r2SCAN shifted to the HSE06 gap predicts that Ag₂ScO₄ in C2/c, No. 15 has a coefficient of direct absorption for 589 nm light of 40 per μm.

r2SCAN shifted to the HSE06 gap gives LiCuPuSe3 in Cmcm a coefficient of direct absorption for 589 nm light of 23 per μm.

r2SCAN+rVV10 shifted to the HSE06 gap predicts that Nb₂OTe₄Cl₁₀ in P1̄, No. 2 has a coefficient of direct absorption for 589 nm light of 21 per μm.

r2SCAN shifted to the HSE06 gap predicts that RbC3O3 in C2/m has a coefficient of direct absorption for 589 nm light of 56 per μm.

r2SCAN+rVV10 shifted to the HSE06 gap gives Cs₂PbSn₂Se₄ in C2/m, No. 12 a coefficient of direct absorption for 589 nm light of 19 per μm.

r2SCAN shifted to the HSE06 gap gives K₂SrHgF₈ in P2/m, No. 10 a coefficient of direct absorption for 589 nm light of 12 per μm.

r2SCAN+rVV10 shifted to the HSE06 gap predicts that Sc2GeAt2 in R-3m has a coefficient of direct absorption for 589 nm light of 28 per μm.

r2SCAN+rVV10 shifted to the HSE06 gap predicts that CsRuSe₂ in C2/c, No. 15 has a coefficient of direct absorption for 589 nm light of 23 per μm.